When amorphous Hf88Al12 oxynitride with 41% N is calculated with r2SCAN+rVV10 (remark: a learned potential made the glass), the Cahill-Watson-Pohl minimum thermal conductivity at T = 300 K is 0.94 W/mK, the Cahill-Pohl minimum thermal conductivity at high temperature is 1.0 W/mK, the longitudinal speed of sound is 4.94 km s⁻¹ and the shear wave speed is 2.59 km s⁻¹.